DFT results

formula, space group, method, remark, net magnetic moment μ [μ_B/atom]
Nd4TaN5, "C2/m, No. 12", DFT-r2SCAN, 4f moments left out, 0.00